Calculated properties

Q: What does r²SCAN+rVV10 give for h-BN-like AlN with 12.5% Hf and 4.17% compensating vacancies on the cation sublattice, constrained to be planar (0 GPa, Al40Hf6N48 quasirandom supercell, single configuration)?
A: The volume per cation site is 20.53 Å³ and the c/a ratio is 1.267.

Q: What does HSE06-D3(BJ)//r²SCAN+rVV10 with a ωB97M-V cluster correction give for the etch step (*O)3SiF + HF(g) + H2O(g) → (*O)2SiF2 + *OH + H2O(g) (HF breaking the Si-O back bond, with H2O as the proton's relay) on amorphous SiO2 with 1.4 free OH per nm² (at the Si that starts bonded to F at 1.58, O at 1.62, O at 1.64 and O at 1.66 Å, whose 1.66 Å bond breaks, 1.45 nm² cell) (remark: r2SCAN+rVV10 missed its lab check on barriers; one patch of a glass that a learned potential made; one site of one small amorphous model; the surface is metastable, as it has a lower form)?
A: The transition-state energy (relative to the separated reactants) is -0.57 eV and the reverse barrier (from the adsorbed products) is 1.79 eV.

Q: What does a collision-limit estimate on r²SCAN-D4//PBE0-D3(BJ) give for the gas-phase reaction SnH3(OEt) → SnH3 + OEt (remark: not checked against measurements)?
A: The log10 of an upper bound on the high-pressure rate constant in s⁻¹ (200 °C) is -13.9, the log10 of an upper bound on the high-pressure rate constant in s⁻¹ (300 °C) is -8.2 and the log10 of an upper bound on the high-pressure rate constant in s⁻¹ (400 °C) is -4.2.

Task: estimate the r²SCAN-D4/SMD//B3LYP-D4 result for Ga–As bond cleavage in GaCl2(H2O)-AsH2 (a cluster model of GaAs) by HCl in aqueous solution (microsolvated by 3 additional H2O, c(preassociated etchant) = 1 mol/L, entering ligand first adds to the metal center) (remark: this method missed its lab check; in ωB97M-V/SMD it lies below a neighboring minimum, so is no barrier from that side; includes the metal's uptake of water; the metal may hold too few waters).
Answer: Gibbs energy of the third transition state relative to the separated reactants (Ga-As breaks, 25 °C) 4.6 kJ/mol